When the (110) surface of SnSeS [Imma] (5.3 Å thick layer) is calculated with LDA, the E_vac − E_CBM is 4.97 eV. We ran PBE on a slab model of the (010) surface of HfSnO4 (hafnium tin oxide) (film thickness ca. 10 Å, Miller indices {110} in the underlying tetragonal lattice, Se substitution at the outermost O positions) and found that its WF is 4.32 eV. When the (100) surface of HgGeSe2 [Pmn2_1] (7.8 Å thick layer) is calculated with PBEsol, the surface energy σ is 0.36 J/m2. When Sn on the Ga site in beta-HGaO2 [Pmn2_1] (substitution level 1/8) is calculated with PBEsol+D3 (remark: doubtful: it includes the strain energy of another functional's geometry), the substitution energy E_sub is 2.47 eV. When an atomically thin sheet of Bi2InSbS2Te4 [Pm] (thickness 1 layer) is calculated with PBE+D3(BJ) (remark: doubtful), the average electron effective mass is 0.13 mₑ. We ran SCAN on the (11-20) surface of Ge2SiC [P3m1] (7.2 Å thick layer) (remark: doubtful: it includes the strain energy of another functional's geometry) and found that its surface energy σ is 0.80 J/m2. We ran PBE+rVV10L on the (010) surface of C54 TiGe2 (8.7 Å thick layer) and found that its DOS within ~0.2 eV of EF is 0.555 states/eV per atom. We ran PBE on the (110) surface of Ba2YNbO6 (barium yttrium niobium oxide) [Fm-3m] (6.0 Å thick layer) and found that its VBM depth below vacuum is 5.01 eV. When an atomically thin sheet of ScSb3Se2Te4 [Pm] (thickness 1 layer) is calculated with rev-vdW-DF2, the cleaving energy is 0.35 J/m2. When the (0001) surface of ilmenite-type MgGeO3 [R-3] (13.9 Å film) is calculated with rigid-ion Morse (force field), the surface energy σ is 1.22 J/m2. When ZnCd3TeSe3 [R3m] is calculated with r2SCAN+D3(BJ), the average volume per atom is 28.2 Å^3/atom. When a neutral Cr vacancy in MoCrC2 [P63/mmc] (32-atom cell) is calculated with PBEsol, the average nearest-neighbor outward relaxation at the defect site is 0.099 Å and the max. displacement of host atoms is 0.104 Å.